Simulation summary

| Formula | Case | Functional | Remark | Result |
|---|---|---|---|---|
| a Si dangling bond (backed by three N) near the interface of Si3N4 on the polar faces of GaN | 1.0 Å into the amorphous Si3N4 from interface 2, the N face, (000-1), of GaN against Si3N4 | HISS | one site in one model; the same calculation in HSE06 missed its lab check | Hubbard U of the defect level, U_eff, with q = 0 as the middle charge state 0.42 eV |
| interstitial O2 molecule in 1:4:1 amorphous In-Ga-Zn oxide (ratio In:Ga:Zn) | void-adjacent site where it sits as triplet O2 in charge state 0, neither O bonded to a metal | HSE06 (relaxed in HSE06) | a learned potential made the glass; not checked against measurements, and a related check on crystals missed; one site in one model | correlation energy U including structural relaxation 0.30 eV |
| self-trapped holes (a peroxide at charge +2) in amorphous In-Zn oxide (In:Zn = 1:1) | on atoms within a few Å of an O site at the top of the valence band, originally bonded to Zn at 1.90 Å, Zn at 1.92 Å, In at 2.13 Å | r2SCAN | a learned potential made the glass; not checked against measurements, and a related check on crystals missed; a single hole may be bound too weakly; one site in one model; includes a lasting rearrangement of the glass; the holes would rather be in the valence band | correlation energy U including structural relaxation 0.21 eV |
| a Si dangling bond (backed by three Si) near the interface of HfO2/SiO2 on Si(001) (model 2) | 0.6 Å into the Si from interface 4, the lower (001) face of Si against SiO2 | r2SCAN | one site in one model; the same calculation in HSE06 failed its lab check | Hubbard U of the defect level, U_eff, with q = 0 as the middle charge state 0.82 eV |